First-principles data

Cr2PCl in R3m, lattice fixed to that of Mg2PCl
functional: rev-vdW-DF2
average nearest-neighbor distance: 2.427 Å
avg. 1NN shell distance (Cr site): 2.491 Å

rock-salt CdS in Fm-3m, at 3 GPa
functional: PET-MAD-S 1.6 (machine-learned potential)
ΔH relative to the wurtzite (B4) phase: -14.29 meV/atom